First-principles data

| crystal | space group | system | functional | remark | result |
|---|---|---|---|---|---|
| HfSiO4 | I41/amd, #141 | Sb_{i} defect, at the global minimum of its migration energy profile | HSE06 | a rival form or path lies close; not checked against measurements | lowest eigenvalue of the elastic dipole tensor in charge state +3, with the Fermi level at the VBM (positive for lattice expansion) 23.4 eV; middle of the three eigenvalues of the elastic dipole P, charge state q = +3, Fermi level pinned at the VBM, P > 0 for expansion 34.5 eV; highest principal component of the elastic dipole tensor, P_max (charge state +3, Fermi level at the valence band maximum, positive for expansion of the host) 44.1 eV |
| O vacancy with added H near the amorphous SiO2/amorphous InGaZnO4 interface | - | 0.1 angstroms inside the SiO2 (amorphous) from interface 2 | HSE06 | one site in one model; the passivant doesn't stay bonded at the defect; its depth differs with its charge | M_tot (spin) for charge state +2 1 μB; H–O bond length, the shortest bond of the H atom, in charge state +2 0.998 Å; IAO partial charge on H (charge state +2) 0.36 e; largest atomic Hirshfeld spin population, on In, charge state +2 0.48 μB |
| NbAs | I41md, #109 | self-supporting film (orientation (112), thickness 0.68 nm), thickness: 6 atomic layers, termination: asymmetric (Nb on top), adsorbate: H (ordered, top side only), coverage: 3.2 atoms/nm² | RPBE on rescaled r2SCAN geometries | not checked against measurements | adsorption energy per H atom relative to ½ H2 (negative = bound, no ZPE) -0.74 eV |
| a-InGaZnO (In:Ga:Zn = 2:1:2) | - | O atom (bonded to 2 In and 1 Zn; 3.02 Å from the defect) at two interstitial H from a split H2 (charge 0; as one H on metal and a hydroxyl; the metals nearest to either H are Zn at 1.6 Å, In at 2.7 Å, In at 2.8 Å, Zn at 2.8 Å and In at 3.1 Å) | r²SCAN | not checked against measurements; a learned potential made the glass; with the core hole its sign may differ | initial-state O 1s core-level binding energy shift relative to the O average in the defect-free film -0.58 eV; initial-state O 1s core-level binding energy shift relative to the same atom in the defect-free structure 0.13 eV |